First-principles data

an O vacancy with added NH near the interface of Al2O3 on Si(001), 0.2 Å into the amorphous Al2O3 from interface 1, the upper (001) face of Si against Al2O3 by HSE (remark: one site in one model; not checked against measurements) -> passivation reaction energy (negative if exothermic) exchanging atoms with N2 molecules and H2 molecules (Fermi level at mid-gap of Si) -1.86 eV, passivation reaction energy (negative if exothermic) from NH3, releasing H2 (Fermi level at mid-gap of Si) -0.75 eV